Computed values

compound  space group  case  theory  result
Co$_3$MnF$_{12}$  C2/c  -  HSE06  heat of formation -2.36 eV per atom
AlSiNSeF$_2$  C2  -  r2SCAN+rVV10  magnetic moment 0.00 μB per atom
NaFeCr$_2$O$_8$  C2/m  -  r2SCAN+U  bulk elastic modulus 42 GPa
BaMn$_2$N$_2$  P2$_1$/m  -  r2SCAN  site magnetic moment (max.) 3.38 μB; net magnetization 0.00 T
AgSc$_2$O$_2$(PO$_4$)  P4$_2$/mcm  -  r2SCAN+rVV10  atomic volume 11.9 Å³/atom
NbV$_3$S$_8$  Cm  -  r2SCAN  shear modulus 23 GPa; modulus of elasticity 54 GPa
AgCrF$_7$  C2/m  -  r2SCAN+U+rVV10  shear modulus 6 GPa; modulus of elasticity 17 GPa
NbV$_7$O$_8$  I-42m  -  HSE06  ρ$_{calc}$ 5.99 g cm⁻³; decomposition energy (negative if stable) 134 meV per atom
BeMn$_2$F$_6$  C2/c  -  r2SCAN+U  shear modulus 29 GPa; modulus of elasticity 78 GPa
Li4CaSeI4  P3m1  -  AFQMC on cohesion (against r2SCAN)  ΔE$_{coh}$ (AFQMC − DFT) 0.11 eV per atom
germanium diphosphide  Pnma  -  r2SCAN  heat of formation -0.02 eV per atom
Co$_2$Pd$_4$P  P4/mmm  (1 1 3) slab  r2SCAN  workfunction 4.84 eV